La3Mn2Fe3O12 [R3]
functional: PBE+U
remark: the magnetic order is undecided
net magnetic moment: 0.15 μB/atom

BaMo2P2 [I4/mmm]
functional: DFT (r2SCAN)
volume: 20.9 Å³/atom

CsRbNb2Cl6 [Fm-3m]
functional: DFT (r2SCAN)
density: 3.77 g/cm³
energy above competing phases: 193 meV/atom
cohesive energy: 3.83 eV/atom

magnesium tin nitride [Pna21]
functional: DFT (r2SCAN)
density: 5.11 g/cm³
energy above competing phases: -108 meV/atom